Task: estimate the r2SCAN+rVV10 result for monoclinic La2YMgO5Cl (space group P2_1/c, #14).
Answer: volume 15.5 Å3/atom

Q: What does r2SCAN give for tetragonal AcGe2 (space group I4_1/amd, #141)?
A: The volume is 26.2 Å3/atom.

Task: estimate the r2SCAN result for Al2BN3 (space group Cmc21).
Answer: volume 8.7 Å3/atom

Q: What does r2SCAN give for triclinic Li3CuGa4Si8O24 (space group P1, #1)?
A: The volume is 10.2 Å3/atom.